DFT results

Li₈SF₆ in R3̄, rhombohedral by AK13 -> ε∞ (isotropic average) 2.071, direction-averaged n(0) 1.439, optical birefringence (extraordinary minus ordinary) 0.001
Cu₂MgSiSe₂Te₂ in C2, monoclinic by r2SCAN+D3(BJ) -> calculated band gap Eg 1.19 eV
ordered In₀.₅Al₀.₅P₀.₂₅Sb₀.₅As₀.₂₅ in Pmm2, orthorhombic by r2SCAN+D4 -> formation energy -0.31 eV per atom
MgCa₂F₆ in P3̄1m, trigonal, +3% uniaxial strain along [0001] by N12-SX -> calculated direct band gap 9.341 eV
RhCo₂Sn in P4/mmm, tetragonal by DFT-PBEsol -> net spin moment 0.72 Bohr magnetons per atom
Zr4Si4Se3S in I4mm by PET-OMAD-S (machine-learned potential) -> isotropic aggregate VS 3.549 km s⁻¹, elastic Debye temperature θD 449.8 K
Ti₆ZnAl in Pm3̄, cubic by PET-OMAD-S (machine-learned potential) -> min. optical phonon freq. at Γ (imag. as negative) 146.7 1/cm
Li₉BiSb₂ in Immm, orthorhombic by HSE06@PBE -> calculated band gap Eg 1.05 eV
ordered Al₀.₄Ga₀.₆Sb₀.₄As₀.₆ in Cm, monoclinic by B1WC -> calculated band gap Eg 1.37 eV
Cu₅Sn in F4̄3m, cubic by MACE-MPA-0 (machine-learned potential) -> V/N 14.0 Å³ per atom
HfSn₂ in I4/mcm, tetragonal by PET-OMat-S (machine-learned potential) -> V/N 25.1 Å³ per atom
BaGa₅ in P6/mmm, hexagonal by DFT-PBEsol -> formation energy -0.31 eV per atom
Ni₄SiAs₃ in P6̄m2, hexagonal by DFT-HSE06 -> calculated band gap Eg 0.00 eV
Ca₆S₅Se in C2/m, monoclinic, -3% uniaxial strain along [100] by DFT-PBEsol -> static dielectric constant ε0 11.6
KNaTa2O6 in Fm-3m by MACE-MPA-0 (machine-learned potential) -> polycrystalline P-wave velocity 6.968 km s⁻¹, isotropic aggregate VS 4.022 km s⁻¹, elastic Debye temperature θD 567.3 K
FePd in Fddd by DFT-r2SCAN -> a 5.320 angstrom, b 5.317 angstrom, unit-cell parameter c 7.781 angstrom, ρ_calc 9.793 g/cc, average distance from each atom to its closest neighbor 2.659 angstrom, mean nearest-neighbour (NN) distance of palladium for a coordination number of 12 2.690 angstrom
Ag2ZnSnTe4 in I-4, +2.25% biaxial strain in the (001) plane by DFT-HSE06 -> calculated direct band gap 0.846 eV, strain energy 3.730 meV per atom, average in-plane normal stress (+ tensile, − compressive) 0.931 GPa
BaSrZnSeO₆ in F4̄3m, cubic by DFT-r2SCAN -> CBM effective mass 0.18 m_0
Ta3C2As in P63/mmc by DFT-PBEsol (remark: without LO-TO splitting) -> ω_max(Γ) 619 1/cm
LaSc₂NS₂ in P3̄m1, trigonal by DFT-HSE06 -> min. optical phonon freq. at Γ (imag. as negative) 107.7 1/cm
Ba₂LaNbO₆ in C2/m, monoclinic, +2% uniaxial strain along [100] by DFT-r2SCAN -> strain energy 3.074 meV per atom, uniaxial stress (tension positive) 2.985 GPa
ordered Mg₀.₅Zn₀.₅PbBr₄ in C2/m, monoclinic by B1WC -> calculated band gap Eg 3.57 eV
NiAu in P4/nmm, tetragonal, at 4 GPa by DFT (LDA) -> mean density of states in a window of roughly ±0.2 eV centred on EF 1.141 states/eV per atom, mean Fermi speed 2.199 10⁵ m/s, DOS spin polarization near EF -56.64 %, max. atomic spin moment ms 0.425 μ_B
RuCoNi₂Si₈ in P4/mmm, tetragonal by DFT-PBEsol -> V/N 13.3 Å³ per atom